Computed values

Q: What does PBE give for a neutral O vacancy (site 3 of 4) in KLiTa2O6 [Pmm2] (30-atom cell) (remark: doubtful: the moment doesn't fit the electron count, so bands are partly filled on this k-mesh)?
A: The net spin moment of the cell is 0.829 μB and the largest spin moment on one atom is 0.237 μB.

Task: estimate the PBE result for a neutral Mg vacancy (V_Mg) (site 2 of 2) in ordered Mg₀.₇₅Zn₀.₂₅O [P4̄2m, tetragonal] (biaxial ε_∥ = -1% on (001), 32 atoms/cell).
Answer: net spin moment of the cell 2 μB and largest spin moment on one atom 0.298 μB